We ran HSE06 hybrid DFT on the Ti-for-Si substitution in the near-interface region of SiO$_{2}$ on polar-oriented 4H-SiC (1.3 Å into the 4H-SiC from interface 2, the C face, (000-1), of 4H-SiC against SiO2, at a site bonded to 4 C) (remark: one site in one model) and found that its net spin moment (charge state +1) is 1 μB, its length of the Ti atom's shortest bond, to C (charge state +1) is 1.973 Å, its intrinsic atomic orbital (IAO) charge of the Ti atom (charge state +1) is 1.25 e and its largest Hirshfeld spin of one atom, on C (charge state +1) is 0.31 μB. When C on N's site with added H near the interface of SiO2 on the polar faces of GaN (3.9 Å into the GaN from interface 1, the Ga face, (0001), of GaN against SiO2) is calculated with HSE06 hybrid DFT (remark: one site in one model), the net spin moment (charge state +1) is 1 μB and the largest Hirshfeld spin of one atom, on C (charge state +1) is 0.41 μB.